- Pd2AuSe3 (P-3m1): GGA-PBEsol electronic DOS in a window of about ±0.4 eV centered on the Fermi energy 0.369 states/eV per atom
- Cu2ZnAlTe4 (I-42m), neutral Al-on-Cu antisite, 32-atom cell: GGA-PBEsol electronic DOS in a window of about ±0.4 eV centered on the Fermi energy 0.284 states/eV per atom
- CaPd2PAs (I4mm, #107), arsenic-site bismuth, substitution level 1/9: AM05 electronic DOS in a window of about ±0.4 eV centered on the Fermi energy 0.399 states/eV per atom
- L12 VIr3, vanadium-site hafnium, substitution level 1/8: GGA-PBEsol electronic DOS in a window of about ±0.4 eV centered on the Fermi energy 0.610 states/eV per atom
- CaFeCoC2 (I-4m2, #119), calcium-site zirconium, substitution level 1/5: WC electronic DOS in a window of about ±0.4 eV centered on the Fermi energy 0.434 states/eV per atom
- HfTi3N (Pmn21), neutral Ti vacancy (13-fold site), 30-atom cell: r²SCAN+SOC electronic DOS in a window of about ±0.4 eV centered on the Fermi energy 0.805 states/eV per atom
- TiTa6W (Pm-3), Zr substituting for W, 1 in 4: GGA-PBEsol electronic DOS in a window of about ±0.4 eV centered on the Fermi energy 1.048 states/eV per atom
- YSc4 (I4/mmm, #139), neutral yttrium-on-scandium antisite defect (next to 12 Sc), supercell of 25 atoms: HSE06 electronic DOS in a window of about ±0.4 eV centered on the Fermi energy 1.430 states/eV per atom
- Ta2Si (ditantalum silicide) (I4/mcm, #140), silicon-site magnesium, x_Mg = 25%: HSE06 electronic DOS in a window of about ±0.4 eV centered on the Fermi energy 0.455 states/eV per atom
- TaAu5 (Amm2, #38): HISS electronic DOS in a window of about ±0.4 eV centered on the Fermi energy 0.388 states/eV per atom
- CsRbHgF6 (P3m1, #156), neutral hydrogen interstitial, supercell of 27 atoms: GGA-PBEsol (remark: doubtful: the cells may differ in a second way, such as a distortion that only some of them made, so their differences needn't come from the stated change) electronic DOS in a window of about ±0.4 eV centered on the Fermi energy 0.513 states/eV per atom
- Ca3Ir2Ge4 (C2/m), Fe substituting for Ir, 1 in 8: GGA-PBEsol electronic DOS in a window of about ±0.4 eV centered on the Fermi energy 0.451 states/eV per atom, DOS spin polarization near EF -1.84 %
- NbPt12Zn3 (P4/mmm, #123), platinum-site cobalt (site 2 of 5), substitution level 1/24: GGA-PBEsol electronic DOS in a window of about ±0.4 eV centered on the Fermi energy 0.716 states/eV per atom, DOS spin polarization near EF -8.14 %, net spin magnetic moment per cell 2.317 Bohr magnetons, largest single-site spin moment (m_max) 1.780 Bohr magnetons
- Mg3Y3LuCo2 (Pm, #6): r²SCAN electronic DOS in a window of about ±0.4 eV centered on the Fermi energy 0.827 states/eV per atom, E_mix (ref. Mg3Y4Co2 and Mg3Lu4Co2, both P2/m) -0.618 meV atom⁻¹
- Sc3SiSe2 (Immm), S substituting for Se, 10% S: r²SCAN+D3(BJ)-ATM electronic DOS in a window of about ±0.4 eV centered on the Fermi energy 0.323 states/eV per atom
- Zr2Ru3NiSi3 (Amm2): LAK electronic DOS in a window of about ±0.4 eV centered on the Fermi energy 0.556 states/eV per atom